When cubic perovskite CdCsBr3 [Pm-3m, cubic] is calculated with DFT-PBEsol, the effective mass of electrons is 0.15 m0.
We ran DFT-PBEsol on hexagonal Ir3Ti3Si2Ge [P-6, hexagonal] and found that its DOS near E_F (about ±0.4 eV) is 0.676 states/eV per atom.
We ran DFT (LDA) on a sheet of LiCrBr4 and found that its highest spin moment of any atom is 2.910 μB.
We ran rVV10 on a neutral selenium vacancy (VSe) (next to 2 Mo and 1 Sn) in monoclinic MoSnSe4 [Cm, monoclinic] (supercell size: 36 atoms) and found that its DOS near E_F (about ±0.4 eV) is 0.487 states/eV per atom.
When magnesium at the scandium position (MgSc) in cubic Al4ScY [F-43m, cubic] (1/8 substitution) is calculated with DFT-HSE06, the substitution energy E_sub is 1.5 eV.
We ran HSE12 on orthorhombic Ga2IrLa5 [Pbam, orthorhombic] and found that its DOS near E_F (about ±0.4 eV) is 0.694 states/eV per atom.
We ran DFT-PBEsol on tetragonal CuNaC2 [P4/mmm, tetragonal] and found that its elastic stiffness c33 is 466.3 GPa, its elastic stiffness c44 is 3.13 GPa and its VRH Poisson's ratio is 0.287.
When the (001) orthorhombic NiCr4 surface [Fmmm, orthorhombic] (thickness t = 9.9 Å) is calculated with DFT (LDA) (remark: doubtful: it includes the strain energy of another functional's geometry), the γ_surf is 3.8 J/m2.